gaseous Mo(MeCp)(CO), name: carbonyl(methylcyclopentadienyl)molybdenum / r2SCAN-D4//ωB97X-D3(BJ) (remark: a ground state's spin is unsure) / electronic energy of the sextet relative to the doublet 0.04 eV / electronic energy of the S = 3/2 state relative to the S = 1/2 state 0.30 eV
non-crystalline InGaZnO4, O atom (of a hydroxyl; neighbours Ga at 1.92 Å (which has 4 O), In at 2.21 Å (6 O), Zn at 2.29 Å (5 O); H at 0.982 Å; 0.98 Å from the defect) at interstitial H (charge +1; as a hydroxyl; nearest metals Zn at 2.2 Å, Ga at 2.3 Å, In at 2.4 Å, In at 2.6 Å and Zn at 2.7 Å) / HSE06 ΔSCF on r2SCAN geometries (remark: a learned potential made the glass; without the cell's charged background, about 0.2 eV higher per unit of positive charge) / O 1s core-level binding energy shift relative to the O average in the defect-free film 1.99 eV
the reaction SiH3* → SiH2* + H* on Si-terminated hexagonal MoSi2(10-11) / rev-vdW-DF2 / transition-state Si–H bond length for the bond being broken 1.77 Å / imaginary frequency of the transition state (magnitude, rigid slab) 15 1/cm / Bader charge on the adsorbate in the transition state (net) -0.18 e / zero-point energy correction to the forward activation energy -0.02 eV
the gas-phase dissociative ionization e⁻ + SnF2Br → SnF2 + Br⁺ + 2 e⁻ / ωB97M-V//ωB97X-D3(BJ) (remark: not checked against measurements) / thermochemical threshold at 0 K 12.71 eV
ordered Hf0.5Zr0.5O2 (Pc, monoclinic), complex of an O interstitial and H in an interstitial position, polar orthorhombic phase, Hf and Zr in alternate (001) planes, charge 0, spin 1/2, about C1 symmetry, nucleus: O with 2 O at 2.05 to 2.30 Å, 2 Hf at 2.08 to 2.13 Å and 1 Zr at 2.23 Å, part of the defect and with the most spin / r2SCAN on HSE06 geometries (remark: this charge is never the stable one) / nuclear quadrupole coupling constant of ¹⁷O -7.87 MHz / ∫(ρ↑ − ρ↓) dV over the atom's Voronoi cell 0.537 electrons
Ni2Al3 (P-3m1, trigonal), C bound to the Ni vacancy / DFT-r2SCAN (remark: not checked against measurements) / log10 of the vacancy-to-host-atom ratio at which half of the carbon is trapped at 100 °C -15.6 / log10 of the vacancy-to-host-atom ratio at which half of the carbon is trapped at 400 °C -8.8 / log10 of the vacancy-to-host-atom ratio at which half of the carbon is trapped at 800 °C -5.7
polar orthorhombic (Pca21) HfO2 with Zr on 75% of the cation sites, stress-free, one quasi-random Zr24Hf8O64 cell, uniform polarization reversal with the polar and spacer layers swapping roles / r2SCAN+rVV10 / mean anion displacement relative to the cations 0.575 Å / Z* of an anion averaged over its travel -1.96 e
low-cristobalite SiO2(101) carrying 4.9 single (Q³) SiOH groups per 100 Å², reaction O-H* + BMe3 → O-BMe2* + CH4 (first ligand exchange), simulation cell of area 1.63 nm² / HSE06-D3(BJ)//r2SCAN+rVV10 with a CCSD(T) cluster correction (remark: not checked against measurements) / energy of adsorption of the unreacted species (exothermic taken as negative) -0.42 eV / overall reaction energy ΔE (isolated reactants → isolated products) -1.61 eV / reaction energy from isolated reactants to adsorbed products (before desorption) -1.75 eV / desorption energy of the gaseous byproduct 0.15 eV
otherwise H-passivated Si(001)-2×1 surface, reaction B2H6(g) → BH3* + BH3(g) (dissociative adsorption; one BH3 stays on the C atom) at the two atoms of one dimer (bare Si and bare C), surface supercell of 2.36 nm² / ωB97M-V//r2SCAN+rVV10 (remark: not checked against measurements; other bonds change too) / reaction energy ΔE, separated reactants → separated products -0.76 eV
MeOH adsorbed on aminated monoclinic HfO2(001), with 3.8 bridging NH2 and 3.8 bridging OH per nm², undissociated, 0.95 molecules/nm² / r2SCAN+rVV10 (remark: the surface is metastable, as it has a lower form) / surface deformation energy 0.26 eV / ΔE_def of the adsorbate 0.03 eV / interaction energy of adsorbate and substrate frozen in their adsorbed geometries -1.33 eV / change in nonlocal dispersion energy on adsorption -0.24 eV / ZPE change on adsorption 0.08 eV / ω_max of the adsorbate (harmonic) 3278 1/cm
free pair of neutral manganese and osmium atoms, lowest-energy spin-unrestricted solution found / scalar-relativistic Hartree-Fock (remark: unlike r2SCAN's) / difference between the numbers of majority- and minority-spin electrons at 0.45 Å 3 / difference between the numbers of majority- and minority-spin electrons at 0.5 Å 5 / difference between the numbers of majority- and minority-spin electrons at 1.1 Å 1
reaction AlH(CH3)2Cl* + RuCl(CO)3* → Al(CH3)2Cl* + RuHCl(CO)3* on the Al-terminated RuAl(100) surface / RPBE//rev-vdW-DF2 (remark: this method puts whole depositions too far uphill) / ΔrE for separately adsorbed species 0.04 eV
one Y atom on free-standing monolayer 1H-MoS2 with two neighbouring empty S columns, at the transition state for passing through / r2SCAN+rVV10 / sheet deformation energy 2.41 eV
clean Si(100)-p(2×2) buckled-dimer surface after addition of 5.1 HCl per nm², recoil ejection of SiHCl from the surface, SiHCl group with 2 Si–Si bonds to the solid and its Si at 1.93 Å below the outermost atom, launched as a whole along the outward normal, 1.18 nm² surface cell, T = 0 K / HSE06 on r2SCAN geometries (remark: the same calculation in r2SCAN missed its lab check on differences between elements' cohesive energies) / energy cost of removing a neutral SiHCl group with both fragment and surface held rigid 4.27 eV
α-quartz germania, Li_{i} migration, path: the lowest for long-range travel along one line, charge +1 / DFT-r2SCAN (remark: not checked against measurements) / migration barrier 0.20 eV / pressure derivative of the migration barrier, dE_m/dP 0.9 Å3 / ∂Em/∂ε_biax in the (001) plane, tensile strain positive -9 meV/% / minimum strain derivative of the migration barrier over orientations, uniaxial stress along [100] (tensile strain positive) -13 meV/% / largest (most positive) strain coefficient of the migration energy among orientations, under uniaxial tension along [100] 18 meV/%
CsCl-type MgAu / LAK (remark: not checked against measurements) / Fermi surface area (both spin channels included) 34.8 Å⁻² / ⟨vF⟩ 14.8 ×10⁵ m/s / density of states at the Fermi level 0.261 states/(eV atom)